Computed values

HSE06 predicts that Be incorporated on the N sublattice (Be(N)) in Ag3NO3Se [R3c] (1 in every 4 substituted) (remark: doubtful: it includes the strain energy of another functional's geometry) has a substitution energy E_sub of 0.8 eV. PBEsol predicts that Li incorporated on the Cu sublattice (Li(Cu)) in CaY2Cu [P4/mmm] (1 in every 8 substituted) has a substitution energy E_sub of 0.7 eV. PBEsol gives Ni substituting for Ag in L12 Pt3Ag [Pm-3m] (1 in 8) a substitution energy E_sub of -0.2 eV. PBEsol predicts that F incorporated on the O sublattice (F(O)) (site 2 of 2) in TiSn2O6 [P4_2/mnm] (1 in every 24 substituted) has a substitution energy E_sub of -0.1 eV.